Calculated properties

Q: What does r²SCAN give for hexagonal Sc<sub>3</sub>Pd<sub>2</sub>AuIn<sub>3</sub> in #189?
A: The elastic tensor component C<sub>11</sub> is 180 GPa, the elastic tensor component C<sub>12</sub> is 84.4 GPa, the elastic tensor component C<sub>13</sub> is 80.4 GPa, the elastic tensor component C<sub>33</sub> is 118 GPa and the elastic tensor component C<sub>44</sub> is 49.8 GPa.

Task: estimate the r²SCAN result for La3Ga3Si in Imm2.
Answer: elastic tensor component C<sub>11</sub> 128 GPa, elastic tensor component C<sub>12</sub> 31.4 GPa, elastic tensor component C<sub>13</sub> 24.1 GPa, elastic tensor component C<sub>22</sub> 98.5 GPa, elastic tensor component C<sub>23</sub> 38.1 GPa and elastic tensor component C<sub>33</sub> 128 GPa

Q: What does r2SCAN+rVV10 give for trigonal Cs<sub>2</sub>LiRuBr<sub>6</sub> in #164?
A: The elastic tensor component C<sub>11</sub> is 34.3 GPa, the elastic tensor component C<sub>12</sub> is 13.6 GPa, the elastic tensor component C<sub>13</sub> is 6.4 GPa, the elastic tensor component C<sub>33</sub> is 37.3 GPa, the elastic tensor component C<sub>44</sub> is 5.1 GPa and the elastic tensor component C<sub>14</sub> is 1.3 GPa.

Task: estimate the r2SCAN+rVV10 result for hexagonal Sr<sub>3</sub>PdSn<sub>3</sub>Bi<sub>2</sub> in #189 (remark: elastically unstable).
Answer: elastic tensor component C<sub>11</sub> 38.4 GPa, elastic tensor component C<sub>12</sub> 72.7 GPa, elastic tensor component C<sub>13</sub> 26.8 GPa, elastic tensor component C<sub>33</sub> 93.1 GPa and elastic tensor component C<sub>44</sub> 21.2 GPa

Task: estimate the r²SCAN result for rhombohedral Ba<sub>2</sub>Pd<sub>6</sub>BP in #166.
Answer: elastic tensor component C<sub>11</sub> 129 GPa, elastic tensor component C<sub>12</sub> 81.5 GPa, elastic tensor component C<sub>13</sub> 95.5 GPa, elastic tensor component C<sub>33</sub> 124 GPa, elastic tensor component C<sub>44</sub> 27.9 GPa and elastic tensor component C<sub>14</sub> -6.2 GPa

Task: estimate the r2SCAN+rVV10 result for Sr3LaSb3 in Cc.
Answer: elastic tensor component C<sub>44</sub> 34.7 GPa, elastic tensor component C<sub>55</sub> 21.5 GPa, elastic tensor component C<sub>66</sub> 21.6 GPa, elastic tensor component C<sub>15</sub> -0.6 GPa, elastic tensor component C<sub>25</sub> 0.2 GPa and elastic tensor component C<sub>35</sub> -0.3 GPa

Q: What does r²SCAN give for orthorhombic HfTiGe<sub>4</sub> in #38?
A: The elastic tensor component C<sub>44</sub> is 72.7 GPa, the elastic tensor component C<sub>55</sub> is 80.5 GPa and the elastic tensor component C<sub>66</sub> is 101 GPa.

Q: What does r²SCAN give for orthorhombic Mn<sub>2</sub>FeB<sub>2</sub> in #65?
A: The elastic tensor component C<sub>11</sub> is 436 GPa, the elastic tensor component C<sub>12</sub> is 103 GPa, the elastic tensor component C<sub>13</sub> is 138 GPa, the elastic tensor component C<sub>22</sub> is 395 GPa, the elastic tensor component C<sub>23</sub> is 114 GPa and the elastic tensor component C<sub>33</sub> is 369 GPa.

Task: estimate the r²SCAN result for NbRh6Pt2 in C2/m.
Answer: elastic tensor component C<sub>11</sub> 440 GPa, elastic tensor component C<sub>12</sub> 214 GPa, elastic tensor component C<sub>13</sub> 157 GPa, elastic tensor component C<sub>22</sub> 403 GPa, elastic tensor component C<sub>23</sub> 206 GPa and elastic tensor component C<sub>33</sub> 463 GPa

Task: estimate the r²SCAN result for ThRu2B2 in Fddd.
Answer: elastic tensor component C<sub>11</sub> 266 GPa, elastic tensor component C<sub>12</sub> 157 GPa, elastic tensor component C<sub>13</sub> 183 GPa, elastic tensor component C<sub>22</sub> 364 GPa, elastic tensor component C<sub>23</sub> 119 GPa and elastic tensor component C<sub>33</sub> 280 GPa

Task: estimate the r²SCAN result for triclinic NaBi<sub>3</sub>V<sub>2</sub>O<sub>10</sub> in #1.
Answer: elastic tensor component C<sub>11</sub> 78.3 GPa, elastic tensor component C<sub>12</sub> 34.0 GPa, elastic tensor component C<sub>13</sub> 14.1 GPa, elastic tensor component C<sub>22</sub> 92.0 GPa, elastic tensor component C<sub>23</sub> 25.0 GPa and elastic tensor component C<sub>33</sub> 83.9 GPa

Task: estimate the r²SCAN result for Ca2Ni4SnSi in P-3m1.
Answer: elastic tensor component C<sub>11</sub> 190 GPa, elastic tensor component C<sub>12</sub> 81.6 GPa, elastic tensor component C<sub>13</sub> 24.0 GPa, elastic tensor component C<sub>33</sub> 101 GPa, elastic tensor component C<sub>44</sub> 19.4 GPa and elastic tensor component C<sub>14</sub> 0.5 GPa